Simulation summary

Within DFT-HSE06, the (110) surface of Ta2W2VC5 (I4/mmm) (4.4 Å film) is found to have a work function Φ of 3.6 eV.

The (110) surface of Fe3LaTa2 (P4/mmm) (6.4 Å slab) was studied in r2SCAN+rVV10, where its work function Φ equals 3.7 eV.